compound	symmetry	system	theory	remark	base-10 logarithm of the number of vacancies per host atom needed to bind half of the phosphorus atoms at 100 °C	base-10 logarithm of the number of vacancies per host atom needed to bind half of the phosphorus atoms at 400 °C	base-10 logarithm of the number of vacancies per host atom needed to bind half of the phosphorus atoms at 800 °C
Mo3Al	Pm-3n	P trapped at a vacancy of Mo	r²SCAN+rVV10 on rescaled r²SCAN geometries	not checked against measurements	-95.9	-53.5	-33.8
Al<sub>3</sub>Nb	I4/mmm	P trapped at a vacancy of Al, energetically most favorable Al site	r2SCAN	not checked against measurements; includes the vacancy's move to another kind of site	-79.6	-44.4	-28.1
AlCTi<sub>2</sub>	P6<sub>3</sub>/mmc	P trapped at a vacancy of Al	r²SCAN+rVV10 on rescaled r²SCAN geometries	not checked against measurements	-47.6	-26.9	-17.2